Computed values

Task: estimate the hybrid DFT (HSE06) result for the Cu_Ir defect in Mo2Ir3Rh3 (space group P-6m2) (1-in-9 replacement) (remark: doubtful: it includes the strain energy of another functional's geometry).
Answer: substitution energy 1.17 eV

Task: estimate the DFT-PBEsol result for the Sb_Si defect in ZnTiSiO5 (space group Cc) (1-in-4 replacement).
Answer: substitution energy 6.34 eV

Task: estimate the BLYP result for the Li_Cd defect in SrCd2As2 (space group P-3m1) (1-in-12 replacement) (remark: doubtful: it includes the strain energy of another functional's geometry).
Answer: substitution energy -0.73 eV

Task: estimate the MS1 result for the Ti_Hf defect (site 2 of 2) in Hf4ZnGeC2 (space group P-6m2) (1-in-16 replacement) (remark: doubtful: it includes the strain energy of another functional's geometry).
Answer: substitution energy 0.03 eV

Task: estimate the DFT-PBEsol result for Pd substituting for Au (site 1 of 3) in Ni3Au5 (space group Cmmm) (1 in 20).
Answer: substitution energy -0.22 eV

Task: estimate the DFT (r2SCAN) result for the Pb_Nb defect in niobium diboride (space group P-3m1) (1-in-18 replacement).
Answer: substitution energy 8.43 eV

Task: estimate the DFT (LDA) result for the Pb_Bi defect in Pt2BiSe3 (space group R-3m) (1-in-4 replacement) (remark: doubtful: it includes the strain energy of another functional's geometry).
Answer: substitution energy -0.28 eV

Q: What does PET-OMAD-S (machine-learned potential) give for Zn substituting for In in Pt4In (space group C2/c) (1 in 6)?
A: The substitution energy is 0.33 eV.

Task: estimate the r2SCAN+SOC result for Cd substituting for Ca (site 2 of 3) in SrCa6Mg2 (space group P4/mmm) (1 in 24) (remark: doubtful: it includes the strain energy of another functional's geometry).
Answer: substitution energy -0.32 eV

Task: estimate the DFT-PBEsol result for the Br_Te defect in Y5Ni2Te (space group Fmmm) (1-in-4 replacement).
Answer: substitution energy 0.82 eV

Q: What does hybrid DFT (HSE06) give for the P_B defect in Pt3B (space group P6322) (1-in-6 replacement) (remark: doubtful: it includes the strain energy of another functional's geometry)?
A: The substitution energy is 0.07 eV.

Q: What does DFT (r2SCAN) give for the Te_Se defect in Ni3InSnSe2 (space group R-3m) (1-in-8 replacement)?
A: The substitution energy is 0.87 eV.

Q: What does PET-OMat-S (machine-learned potential) give for the Fe_Cu defect in L12 PtCu3 (1-in-24 replacement)?
A: The substitution energy is 0.24 eV.

Task: estimate the PET-OMat-S (machine-learned potential) result for the Zn_Fe defect in CaFeNiSi2 (space group I-4m2) (1-in-5 replacement).
Answer: substitution energy 0.70 eV

Q: What does DFT-PBEsol give for the Ca_Y defect (5-fold site) in Y5Co2Si (space group Fmmm) (1-in-20 replacement)?
A: The substitution energy is 0.56 eV.

Q: What does rVV10 give for the Br_Te defect (site 2 of 2) in WMoSe2Te2 (space group P-3m1) (1-in-16 replacement)?
A: The substitution energy is -0.19 eV.

Q: What does DFT-PBEsol give for the Li_Ge defect in MnCo2Ge (space group Fm-3m) (1-in-8 replacement)?
A: The substitution energy is 1.50 eV.

Task: estimate the DFT-PBEsol result for the Al_V defect (9-fold site) in SrV3O7 (space group Pmmn) (1-in-12 replacement).
Answer: substitution energy -0.73 eV

Task: estimate the SevenNet-0 (machine-learned potential) result for Zn substituting for Cu (site 3 of 3) in Cu2C3S3 (space group P-1) (1 in 8) (remark: doubtful: it relaxed to a cell whose proportions differ from the given one's by over 8%).
Answer: substitution energy -0.49 eV

Task: estimate the DFT (r2SCAN) result for As substituting for Ge in ScGe (space group C2/c) (1 in 14).
Answer: substitution energy -0.56 eV

Task: estimate the DFT (LDA) result for the W_Ti defect in NiAs-type titanium monoselenide (1-in-18 replacement) (remark: doubtful: it includes the strain energy of another functional's geometry).
Answer: substitution energy 2.92 eV

Task: estimate the r2SCAN+D3(BJ) result for the As_P defect in alpha-BaHfP2O8 (1-in-6 replacement).
Answer: substitution energy 4.18 eV

Q: What does MACE-MPA-0 (machine-learned potential) give for the Re_Mo defect in MoPt3 (space group P4/mmm) (1-in-9 replacement)?
A: The substitution energy is 0.52 eV.

Task: estimate the DFT-PBEsol result for Sb substituting for P in hexagonal BiPO4 (space group P3121) (1 in 6).
Answer: substitution energy 5.24 eV

Q: What does r2SCAN+rVV10 give for the Ru_Ga defect (site 2 of 2) in CaGa4O7 (space group C2/c) (1-in-16 replacement) (remark: doubtful: it includes the strain energy of another functional's geometry)?
A: The substitution energy is 5.34 eV.

Q: What does DFT (LDA) give for the P_Si defect (site 1 of 3) in GeSi5C5Sn (space group P3) (1-in-15 replacement) (remark: doubtful: it includes the strain energy of another functional's geometry)?
A: The substitution energy is 1.58 eV.

Task: estimate the hybrid DFT (HSE06) result for In substituting for Ge in Ti4GeN2 (space group Cmcm) (1 in 6).
Answer: substitution energy 1.86 eV

Task: estimate the DFT-PBEsol result for the Mn_Ni defect in Ni2Zn3Ge (space group Fd-3m) (1-in-8 replacement).
Answer: substitution energy 1.00 eV

Q: What does DFT-PBEsol give for the Al_B defect in CsB3H3 (space group Fm-3m) (1-in-24 replacement)?
A: The substitution energy is 1.99 eV.

Task: estimate the r2SCAN+SOC result for the P_Cu defect (site 2 of 2) in famatinite-type Cu3AsSe4 (1-in-12 replacement) (remark: doubtful: it includes the strain energy of another functional's geometry).
Answer: substitution energy 1.96 eV

Q: What does PET-OMat-S (machine-learned potential) give for the In_Sn defect in Zr3Nb2Sn3 (space group P63/mcm) (1-in-12 replacement)?
A: The substitution energy is 0.62 eV.

Q: What does DFT-PBEsol give for Rb substituting for Sr (8-fold site) in β-Sr2SiO4 (space group P21/c) (1 in 8)?
A: The substitution energy is 5.21 eV.